Q: What does HSE06 hybrid DFT give for ordered CaHg₀.₅Cd₀.₅S₂ in I4̄2m?
A: The theoretical least direct gap is 2.66 eV, the density is 3.82 g/cm³ and the energy above competing phases is 164 meV/atom.

Task: estimate the HSE06 hybrid DFT result for Mg3Ta6O11 in P-3m1.
Answer: theoretical least direct gap 1.72 eV

Task: estimate the HSEsol result for Cl₄SeTl₂ in P4/mmm.
Answer: theoretical least direct gap 2.76 eV, theoretical band gap with spin-orbit coupling 2.66 eV, density 4.87 g/cm³ and energy above competing phases 57 meV/atom

Task: estimate the HSE06 hybrid DFT result for CdMg₅S₆ in C2/m.
Answer: theoretical least direct gap 3.07 eV

Task: estimate the HSE06 hybrid DFT result for arsenopyrite-type RuSbTe.
Answer: theoretical least direct gap 1.58 eV
In experiments on it, the band gap is 0.5 eV.

Task: estimate the PBE0 result for t-O₂Zr.
Answer: theoretical least direct gap 6.59 eV, theoretical band gap with spin-orbit coupling 6.50 eV, density 6.11 g/cm³ and energy above competing phases 32 meV/atom
Experiment gives O2Zr (P42/nmc) a band gap of 5.8 eV (tetragonal) and a density of 6.1 g/cm³ (tetragonal). Experiment gives O2Zr (tetragonal, P42/nmc) a smallest direct gap of 5.87 eV (film, nanostructure, 5 nm layers in Al2O3 nanolaminate, Al2O3 absorption subtracted, optical transmission and reflection).

Q: What does r2SCAN meta-GGA give for Ge₂O₆Ti in C2/c?
A: The theoretical least direct gap is 3.87 eV.

Q: What does HSE06 hybrid DFT give for AlCuTe₄Zn₂ in I4̄?
A: The theoretical least direct gap is 2.05 eV and the theoretical band gap with spin-orbit coupling is 1.80 eV.

Q: What does HSE06 hybrid DFT give for As₂Se₂Te in R3̄m?
A: The theoretical least direct gap is 0.59 eV.

Q: What does HSE06 hybrid DFT give for CuNSr in Pnma?
A: The theoretical least direct gap is 1.14 eV.

Q: What does HSE06 hybrid DFT give for ordered InSb₀.₂₅As₀.₇₅ in P4̄3m?
A: The theoretical least direct gap is 0.21 eV and the theoretical band gap with spin-orbit coupling is 0.00 eV.

Q: What does HSE06 hybrid DFT give for Cu₂HgIn₂S₅ in C222₁?
A: The theoretical least direct gap is 1.05 eV, the density is 5.33 g/cm³ and the energy above competing phases is 3 meV/atom.

Q: What does HSE06 hybrid DFT give for BeHgS₂ in I4̄2d?
A: The theoretical least direct gap is 2.53 eV.

Task: estimate the HSE06 hybrid DFT result for Ra3Mo2O9 in R-3c.
Answer: theoretical least direct gap 4.25 eV

Task: estimate the HSE06 hybrid DFT result for Tl3NbSe4 in I-43m.
Answer: theoretical least direct gap 2.61 eV

Q: What does HSEsol give for AgO₂Y in P6₃/mmc?
A: The theoretical least direct gap is 4.26 eV, the theoretical band gap with spin-orbit coupling is 3.89 eV, the density is 5.92 g/cm³ and the energy above competing phases is -16 meV/atom.

Q: What does HSE06 hybrid DFT give for IrO₉V₃ in C2/c?
A: The theoretical least direct gap is 1.71 eV.

Task: estimate the HSE06 hybrid DFT result for Ga₆La₄O₁₅ in Ima2.
Answer: theoretical least direct gap 4.73 eV

Task: estimate the HSE06 hybrid DFT result for CeMgNSb in P4/nmm.
Answer: theoretical least direct gap 0.82 eV

Q: What does r2SCAN meta-GGA give for NbO₆TeTl in Ima2?
A: The theoretical least direct gap is 3.37 eV.

Q: What does HSE06 hybrid DFT give for rhombohedral GaLaO₃ in R3̄c?
A: The theoretical least direct gap is 5.63 eV, the density is 7.26 g/cm³ and the energy above competing phases is 17 meV/atom.
In experiments on GaLaO3 (orthorhombic perovskite, Pnma), the band gap is 4.4 eV. In experiments on GaLaO3 (perovskite, Pnma), the density is 7.208 g/cm³ (from unit-cell volume).

Q: What does HSE06 hybrid DFT give for CsK(ClO4)2 in R-3m?
A: The theoretical least direct gap is 7.89 eV.

Task: estimate the HSE06 hybrid DFT result for portlandite CaH₂O₂.
Answer: theoretical least direct gap 6.04 eV

Task: estimate the HSE06 hybrid DFT result for olivine GeLiO₄Sc.
Answer: theoretical least direct gap 5.96 eV

Q: What does HSE06 hybrid DFT give for Se₃SrZr in Pnma?
A: The theoretical least direct gap is 0.83 eV.

Task: estimate the HSEsol result for Rb2Te3 in Pnma.
Answer: theoretical least direct gap 1.56 eV, density 4.65 g/cm³ and energy above competing phases -28 meV/atom

Task: estimate the HSE06 hybrid DFT result for InTeS in P21/c.
Answer: theoretical least direct gap 1.04 eV

Q: What does r²SCAN+rVV10 give for Sn₃SrTe₄ in Pm3̄m?
A: The theoretical least direct gap is 0.30 eV.

Task: estimate the HSE06 hybrid DFT result for AlCuMg₂Se₄ in Pmn2₁.
Answer: theoretical least direct gap 2.83 eV and theoretical band gap with spin-orbit coupling 2.77 eV

Q: What does HSE06 hybrid DFT give for BCa₃O₃P in P6₃/mmc?
A: The theoretical least direct gap is 3.35 eV.

Q: What does HSE06 hybrid DFT give for AsGePZn in I2₁2₁2₁?
A: The theoretical least direct gap is 1.76 eV.

Q: What does HSEsol give for MgIn2SnAs4 in I-42m?
A: The theoretical least direct gap is 0.89 eV, the theoretical band gap with spin-orbit coupling is 0.78 eV, the density is 5.11 g/cm³ and the energy above competing phases is 0 meV/atom.